Simulation summary

* rhombohedral Sr2Zr7O16 [R-3]: DFT-r2SCAN hole polaron level depth (ε_pol − E_VBM) 1.77 eV, EST (hole) 0.61 eV
* monoclinic BaSr4O5 [C2/m]: DFT-HSE06 Nv*K* (electrons, HSE06) 1.7, HSE06 conduction-band effective mass in the light-mass direction 0.42 m_0, maximum eigenvalue of the electron effective mass tensor at the HSE06 level 0.81 m_0, min[E_CB2(k) − E_CB1(k)] for k near the CBM (HSE06) 1.6 eV, assured HSE06 conduction-band complexity factor 1.2, assured electron DOS mass mde calculated with the HSE06 hybrid functional 0.60 m_0
* monoclinic Ba2SiSe4 [P21/m]: DD-r²SCANH with spin-orbit coupling Eg^dir − Eg (DD-r2SCANH) 0.00 eV
* orthorhombic AuBi [Pmma]: r²SCAN+rVV10 cell volume per atom 24.6 Å^3/atom
* triclinic ZnNi9O10(2-21) slab [P-1]: r²SCAN+U ionisation energy 5.15 eV
* tetragonal Fe2Pt [I4/mmm]: DFT-r2SCAN average vacancy-set energy 0.98 eV
* orthorhombic CaGeVO4 [Pnma]: r²SCAN+U theoretical density 4.11 g/cm³, energy above the convex hull of competing phases 103 meV per atom
* Nb3Sb2Te5 [I-43m], (111) surface: DFT-r2SCAN (remark: may be polar) surface formation energy 0.90 J m⁻²
* trigonal GaAlN2 [P3m1], neutral point defect v_Ga: r²SCAN with the RPA's correction V_Ga formation energy (RPA-corrected) 8.15 eV
* Ag2Al2TeSe3 [C2], (001) surface: band alignment (HSE06, as a correction to r²SCAN+rVV10) energy difference EC − E(H⁺/H₂) at pH 7 (HSE06, vacuum scale) 0.12 eV, depth of the valence band edge below the water oxidation level at pH 7 with the HSE06 hybrid functional 0.84 eV, minimum HSE06 band-edge margin of the lowest-energy surface for straddling the water redox potentials at neutral pH 0.12 eV
* monoclinic Ca2P2S6 [P21/c]: the study of doping limits (r²SCAN, against HSE06's band edges) EC − EF at the n-type doping limit 1.59 eV
* CoAl5 [I4/mcm]: r²SCAN+rVV10 G-modulus 57 GPa, E-modulus 146 GPa